crystal, symmetry, method, average distance between K and its 20 nearest neighbours [Å]
KRbCo4Se4, Cmmm, PBEsol, 3.646